First-principles data

Formula	Symmetry	Case	Method	Result
orthorhombic NiPt3Te4	Fmmm	+2% biaxial strain in the (001) plane	DFT-r2SCAN	longest distance from Ni to its first shell of neighbours 2.521 Å; strain normal to the (001) plane -1.597 %
monoclinic Pt2Ni3Al5	C2/m	+1.5% biaxial strain in the (001) plane	DFT-r2SCAN	longest distance from Ni to its first shell of neighbours 3.045 Å; strain normal to the (001) plane -1.132 %
RuNiCu	Imm2	at 7.5 GPa	DFT-r2SCAN	longest distance from Ni to its first shell of neighbours 2.605 Å; change in volume -2.977 %
orthorhombic Ni10SnSiSe4	Cmmm	-0.8% uniaxial strain along [001]	r2SCAN+rVV10	longest distance from Ni to its first shell of neighbours 2.659 Å; mean transverse strain 0.252 %
monoclinic Ti3Co2Ni	C2/c	-0.75% uniaxial strain along [001]	DFT-r2SCAN	longest distance from Ni to its first shell of neighbours 2.953 Å; mean transverse strain 0.254 %
PdPtNi4B2	Amm2	+0.8% biaxial strain in the (001) plane	DFT-r2SCAN	longest distance from Ni to its first shell of neighbours 2.050 Å; strain normal to the (001) plane -0.931 %
Hf2NiSi2	C2/m	+1.2% biaxial strain in the (001) plane	DFT-r2SCAN	longest distance from Ni to its first shell of neighbours 2.381 Å; strain normal to the (001) plane -1.151 %
orthorhombic Fe7Ni	Cmmm	+1.2% biaxial strain in the (001) plane	DFT-PBEsol	longest distance from Ni to its first shell of neighbours 2.442 Å; strain normal to the (001) plane -0.931 %
CoPd2NiSi4	Pm	-3% biaxial strain in the (001) plane	DFT-r2SCAN	longest distance from Ni to its first shell of neighbours 2.762 Å; strain normal to the (001) plane 2.411 %
Fe3PtNi4	Pmmm	-1% uniaxial strain along [100]	DFT-PBEsol	longest distance from Ni to its first shell of neighbours 2.578 Å; mean transverse strain 0.281 %
orthorhombic Nb8Mo6FeNi	Fmmm	at 3 GPa	DFT-r2SCAN	longest distance from Ni to its first shell of neighbours 3.195 Å; change in volume -1.321 %
orthorhombic Mo2WCo5Ni4	Pmm2	at 2 GPa	DFT-r2SCAN	longest distance from Ni to its first shell of neighbours 2.578 Å; change in volume -0.717 %